DFT results

- amorphous SiO2 with 4.1 OH per nm², band of the symmetric C-H stretch of CH3 bonded to Si (2 modes per cell) at the reacting site after the step O-H* + SiMe3(OMe) → O-SiMe2(OMe)* + CH4, 1.5 nm² cell: PBEsol (remark: not checked against measurements; one small patch, and a learned potential made the glass; the product may have lower forms; rough, from few k-points) IR intensity per cell summed over both in-plane directions 31 km/mol